First-principles data

rhombohedral Ba$_2$Rh$_2$Ga (R-3m) by r2SCAN+rVV10 => Ba atomic magnetic moment μ(Ba) 0.04 Bohr magnetons, Rh atomic magnetic moment μ(Rh) 0.03 Bohr magnetons
tetragonal CrPd$_{14}$Cu (P4/mmm) by r2SCAN => Cr atomic magnetic moment μ(Cr) 3.23 Bohr magnetons
tetragonal NaGdF$_4$ (I4$_1$/amd) by r2SCAN => Gd atomic magnetic moment μ(Gd) 6.88 Bohr magnetons
monoclinic EuHfGe$_2$O$_7$ (C2) by r2SCAN => Eu atomic magnetic moment μ(Eu) 6.66 Bohr magnetons